Simulation summary

With r2SCAN+rVV10, we obtain for the ligand transfer F* + AlCl(CH3)2 → CH3* + AlFCl(CH3), which hands CH3 to a top Sr atom (originally bonded to 7 F) on SrF2(111) (1.29 nm² cell) (remark: this method missed its lab check on barriers; a higher saddle may lie on the way) an activation barrier (from the adsorbed state) of 2.48 eV, a transition-state energy (relative to the separated reactants) of 0.45 eV, a reverse barrier (from the adsorbed products) of 1.46 eV and an overall barrier (largest rise from any state to a later one, desorption included) of 3.23 eV.